With DD-PBE0 on HSE06 geometries, we obtain for indium at a substitutional site in diamond (carbon) (charge +1, spin 1, about C3v symmetry, nucleus: C with 4 C at 1.50 to 1.57 Å, 1.5 Å from the atom with the most spin, mean of 6 alike) an isotropic ¹³C hyperfine coupling constant of -5.67 MHz, a dipolar ¹³C hyperfine coupling constant T (A∥ = a_iso + 2T) of 1.55 MHz and a spin density integrated over the atom's Voronoi cell of 0.018 electrons.
With r²SCAN on HSE06 geometries, we obtain for a hydrogen interstitial adjacent to phosphorus at the silicon position in beta-silicon carbide (3C polytype, charge +1, spin 1/2, about C3v symmetry, nucleus: C with 4 Si at 1.86 to 1.89 Å, 4.37 Å from the atom with the most spin, mean of 3 alike) (remark: this charge is never the stable one; in a test radical the isotropic part was over 25% off the all-electron value) an isotropic ¹³C hyperfine coupling constant of 23.9 MHz and a dipolar ¹³C hyperfine coupling constant T (A∥ = a_iso + 2T) of 1.65 MHz.
Calculations on germanium at the aluminum position adjacent to carbon at the aluminum position in α-aluminum oxide [R-3c, #167] (charge -1, spin 1/2, about C3 symmetry, nucleus: C with 3 O at 1.41 Å and 1 Ge at 1.91 Å, part of the defect, 1.91 Å from the atom with the most spin) with HSE (remark: this charge is never the stable one) yield an isotropic ¹³C hyperfine coupling constant of 26.2 MHz, a dipolar ¹³C hyperfine coupling constant T (A∥ = a_iso + 2T) of 3.81 MHz, a spin density integrated over the atom's Voronoi cell of 0.026 electrons, a s contribution to the site's PAW-sphere spin magnetisation of 0.004 electrons and an integrated p spin density inside the atomic PAW sphere of 0.016 electrons.
With PBEsol on HSE06 geometries, we obtain for silicon at the boron position adjacent to carbon at the boron position in h-boron nitride [P6₃/mmc, #194] (at the measured lattice, charge +1, spin 1/2, about C1 symmetry, nucleus: C with 3 N at 1.34 to 1.38 Å, part of the defect, 2.66 Å from the atom with the most spin) an isotropic ¹³C hyperfine coupling constant of 2.54 MHz, a dipolar ¹³C hyperfine coupling constant T (A∥ = a_iso + 2T) of 5.16 MHz and a spin density integrated over the atom's Voronoi cell of 0.043 electrons.
With HSE, we obtain for fluorine at the oxygen position adjacent to carbon at the oxygen position in polar orthorhombic hafnia [Pca2₁, #29] (charge 0, spin 1/2, on the O site with 3 Hf at a mean 2.10 Å and the O site with 4 Hf at a mean 2.18 Å, about C1 symmetry, nucleus: C with 4 Hf at 2.14 to 2.23 Å, part of the defect and with the most spin) (remark: this charge is never the stable one; the electron may be partly the host's own) an isotropic ¹³C hyperfine coupling constant of 31.5 MHz, a dipolar ¹³C hyperfine coupling constant T (A∥ = a_iso + 2T) of 59.0 MHz, a spin density integrated over the atom's Voronoi cell of 0.681 electrons, a s contribution to the site's PAW-sphere spin magnetisation of 0.016 electrons and an integrated p spin density inside the atomic PAW sphere of 0.342 electrons.
With DD-PBE0 on HSE06 geometries, we obtain for C on O's site next to Ti on Zr's site in monoclinic ZrO2 [P21/c] (charge -1, spin 1/2, on the O site with 4 Zr at a mean 2.21 Å, about C1 symmetry, nucleus: C with 1 Ti at 1.99 Å and 3 Zr at 2.26 to 2.35 Å, part of the defect and with the most spin) (remark: this charge is never the stable one) an isotropic ¹³C hyperfine coupling constant of 32.0 MHz, a dipolar ¹³C hyperfine coupling constant T (A∥ = a_iso + 2T) of 56.4 MHz and a spin density integrated over the atom's Voronoi cell of 0.699 electrons.